At the HSE level, the (010) surface of Cs2CaCd2S4 (space group C2/m) (6.3 Å film) (remark: doubtful: the cell's symmetry or starting geometry may have kept it from a lower structure) shows a calculated smallest direct gap of 1.914 eV.

At the optB88-vdW level, the (100) surface of ferruccite (NaBF4) (space group Cmcm) (6.8 Å film) shows a calculated smallest direct gap of 7.958 eV.

According to PBEsol+D3(BJ), the (10-10) surface of Cs3ClBr2 (space group P-3m1) (17.4 Å film) (remark: doubtful) has a calculated smallest direct gap of 4.192 eV.

According to HISS+SOC, the (1 0 0) face of In$_{2}$AlPSb$_{2}$ (space group I$\bar{4}$m2) (6.6 Å thin film) has a calculated smallest direct gap of 1.260 eV.

At the HSE level, CaCO$_{3}$-IIIb shows a calculated smallest direct gap of 7.043 eV.

According to HSE12, the (11$\bar{2}$0) face of RbLiSnCl$_{6}$ (space group P312) (6.5 Å thin film) has a calculated smallest direct gap of 4.855 eV.

At the HSE level, the (1 0 0) face of Ba$_{5}$Se$_{4}$Te (space group Immm) (9.4 Å thin film) shows a calculated smallest direct gap of 2.620 eV.

According to HISS, the (100) surface of Ca2MgSe3 (space group Immm) (6.1 Å film) has a calculated smallest direct gap of 1.511 eV.